ThNi₂(101̄1)/rhombohedral LaAlO₃(101̄4) by r²SCAN+rVV10 => shortest interfacial contact distance 2.14 Å, interface dipole (ID) -0.23 eV
YAg(100)/V₂O₅(001) by r²SCAN+rVV10 => shortest interfacial contact distance 2.25 Å, interface dipole (ID) -3.86 eV
LaCd(110)/Dy₂O₃(110) by r²SCAN+rVV10 => shortest interfacial contact distance 2.34 Å, interface dipole (ID) 1.80 eV
Ta(100)/NiSi₃P₄(100) by r²SCAN+rVV10 => shortest interfacial contact distance 2.40 Å, interface dipole (ID) -0.93 eV
WSi₂(001)/BaNiO₃(112̄0) by r²SCAN+rVV10 => shortest interfacial contact distance 1.60 Å, interface dipole (ID) 0.29 eV
P-6m2 WC(10-10) on I-43d Sc4C3(110) by r²SCAN+rVV10 => shortest interfacial contact distance 1.54 Å, interface dipole (ID) 2.62 eV
Fd-3m LiGa(100) on P63/mmc MoTe2(0001) by r²SCAN+rVV10 => shortest interfacial contact distance 2.76 Å, interface dipole (ID) -0.51 eV
PrMg₂(110)/Cu₂SiS₃(010) by r²SCAN+rVV10 => shortest interfacial contact distance 2.51 Å, interface dipole (ID) -1.53 eV
K(110)/GaSb(110) by r²SCAN+rVV10 => shortest interfacial contact distance 3.20 Å, interface dipole (ID) -1.88 eV
Ni(110)/RbDyO₂(101̄4) by r²SCAN+rVV10 => shortest interfacial contact distance 1.96 Å, interface dipole (ID) 2.83 eV
Pm-3m LaZn(100) on Fm-3m SnF3(100) by r²SCAN+rVV10 => shortest interfacial contact distance 2.29 Å, interface dipole (ID) -1.58 eV
Sc₃InN(100)/BaMg₂As₂(101̄1) by r²SCAN+rVV10 => shortest interfacial contact distance 2.15 Å, interface dipole (ID) 0.86 eV